free-standing HfO2 slab (parent phase: polar orthorhombic Pca21, orientation: (001), cation layers: 6), polar axis c, 1×2 cell, with 2 × (OH⁻ added on the positive face and H⁺ added on the negative face), doped with 1 N for O and 1 F for O per 52 Å² cell, dopants in the outermost cation layer at the polarization's positive face by PBEsol on r2SCAN+rVV10 geometries (remark: not checked against measurements; includes a lasting rearrangement of the host) → solution energy (taking up HF and NH3 and giving off H2O) 0.621 eV per N
free-standing Hf0.5Zr0.5O2 slab (parent phase: polar orthorhombic Pca21, orientation: (100), cation layers: 6), polar axis c, Hf and Zr in alternate planes, 1×2 cell, bare, doped with 2 N for O and 1 O vacancy per 51 Å² cell, dopants in the outermost cation layer at the face with the lower vacuum level before doping by LDA on r2SCAN+rVV10 geometries (remark: not checked against measurements; the doped film is only metastable) → nitrogen incorporation energy with uptake of NH3 and release of H2O 2.788 eV per N, vacuum-level offset relative to its undoped value (high-E_vac face minus low-E_vac face, labelled prior to doping) -0.10 eV